First-principles data

ZrTiNbN3 (P3m1), +3.6% shear strain between [11-20] and [0001] by rev-vdW-DF2 => D(E) averaged from about 0.2 eV below to about 0.2 eV above E_F 0.397 states/eV per atom
InGa3Sb3As (P3m1) by GGA-PBE => D(E) averaged from about 0.2 eV below to about 0.2 eV above E_F 0.067 states/eV per atom
molybdenum tetraboride (Immm, #71) by r²SCAN => D(E) averaged from about 0.2 eV below to about 0.2 eV above E_F 0.074 states/eV per atom
LaAu (Pm-3m, #221) by vdW-DF-C09 => D(E) averaged from about 0.2 eV below to about 0.2 eV above E_F 0.896 states/eV per atom, Fermi velocity averaged over the Fermi surface 6.069 10⁵ m/s
Ta2NbMo2C5 (I4/mmm, #139) by GGA-PBE => D(E) averaged from about 0.2 eV below to about 0.2 eV above E_F 0.407 states/eV per atom
NiCuAl3 (P3m1, #156), at a pressure of 2.5 GPa by rSCAN => D(E) averaged from about 0.2 eV below to about 0.2 eV above E_F 0.186 states/eV per atom
A15 trichromium silicide by r²SCAN => D(E) averaged from about 0.2 eV below to about 0.2 eV above E_F 0.650 states/eV per atom
Y2Ni3SbCl (R3m, #160) by MS2 => D(E) averaged from about 0.2 eV below to about 0.2 eV above E_F 0.636 states/eV per atom
Zr2CoAg (Amm2), -1.5% biaxial strain in the (010) plane, other dimensions held by DFT-LDA => D(E) averaged from about 0.2 eV below to about 0.2 eV above E_F 0.858 states/eV per atom, Fermi velocity averaged over the Fermi surface 2.220 10⁵ m/s
CsCl-type IrAl by DFT-LDA (remark: doubtful) => D(E) averaged from about 0.2 eV below to about 0.2 eV above E_F 0.261 states/eV per atom
Pb4GeSn3 (P2, #3) by r²SCAN => D(E) averaged from about 0.2 eV below to about 0.2 eV above E_F 0.153 states/eV per atom
TaNbC2 (Pmm2, #25), keeping the TaNbN2 lattice by GGA-PBE => D(E) averaged from about 0.2 eV below to about 0.2 eV above E_F 0.743 states/eV per atom, Fermi velocity averaged over the Fermi surface 3.853 10⁵ m/s
RuPd2NiSi4 (Pm, #6), +1.2% strain applied along the [100] axis by GGA-PBE => D(E) averaged from about 0.2 eV below to about 0.2 eV above E_F 0.245 states/eV per atom, energy difference ΔE with respect to the unstrained lattice 0.940 meV per atom, longitudinal stress in uniaxial tension (+) or compression (−) 1.936 GPa
Zr2MnCoSe2 (R3m, #160) by GGA-PBE (remark: doubtful) => D(E) averaged from about 0.2 eV below to about 0.2 eV above E_F 0.064 states/eV per atom
Ga3AlN3Sb (P3m1), +1% biaxial strain in the (0001) plane by rev-vdW-DF2 (remark: doubtful) => D(E) averaged from about 0.2 eV below to about 0.2 eV above E_F 0.123 states/eV per atom
L12 scandium trialuminide (Pm-3m, #221), -1.5% (001) biaxial strain by GGA-PBE => D(E) averaged from about 0.2 eV below to about 0.2 eV above E_F 0.322 states/eV per atom, Fermi velocity averaged over the Fermi surface 7.257 10⁵ m/s, energy difference ΔE with respect to the unstrained lattice 5.084 meV per atom, mean in-plane normal stress in the tension-positive convention -3.219 GPa